Calculated properties

Compound & Space group & Case & Method & Remark & Result \\
\hline
O on N's site in a stack of amorphous Ta2O5 between TiN(001) electrodes & - & in the electrode's outer plane at interface 1, at a site bonded to 1 Ta + 5 Ti, 8.6×10¹³ per cm² & HSE06 & one site in one model & Bader charge on O -1.47 e \\
O interstitial in a TiN(001)/monoclinic ZrO2(010)/TiN(001) stack containing 5.5 additional O per nm² & - & 2.4 Å into the electrode, measured from interface 1, 9.2×10¹³/cm² & HSE06 & one site in one model; the defect moves or rebonds away from this site & Bader charge on O -1.43 e \\
O in place of C in a stack of (001) monoclinic HfO2 between (001) Ti3AlC electrodes & - & in the electrode, 2.1 Å from interface 1, coordinated by 6 Ti, 7.5×10¹³ cm⁻² & PBEsol & one site in one model & Bader charge on O -1.50 e \\
O on N's site in a stack of orthorhombic Hf0.5Zr0.5O2 between TiN(111) electrodes with 5.6 more O per nm² & - & in the electrode, 1.1 Å from interface 1, coordinated by 6 Ti, 6.3×10¹³ cm⁻² & LAK & one site in one model & Bader charge on O -1.49 e \\
ordered Ga0.125Al0.875N & Cm & N-site O, ordered alloy, site 4b, coordination 3 Al + 1 Ga, mean host bond length 1.90 Å & r2SCAN & this charge state isn't settled & Bader charge on O for defect charge state q = +1 -1.69 e; Bader charge on O for defect charge state q = -1 -1.80 e \\
O on N's site in a stack of amorphous SiO2 between TiN(001) electrodes with 1.7 more O per nm² & - & 4.2 Å inside the electrode from interface 2, at a site bonded to 6 Ti, 8.6×10¹³ per cm² & HSE06 & one site in one model & Bader charge on O -1.49 e \\
2H-molybdenum disulfide & P63/mmc & O interstitial & r2SCAN+rVV10 & - & Bader charge on O for defect charge state q = 0 -1.25 e \\
O on N's site in a stack of amorphous HfO2 and amorphous SiO2 between TiN(001) electrodes with 1.7 more O per nm² & - & in the electrode's outer plane at interface 1 (with the amorphous HfO2), at a site bonded to 5 Ti, 8.6×10¹³ per cm² & HSE06 & one site in one model & Bader charge on O -1.42 e \\